First-principles data

formula & space group & theory & elastic Debye temperature [K] \\
\hline
ZnCu2Pt6 & Fmmm & DFT-PBEsol & 288.8 \\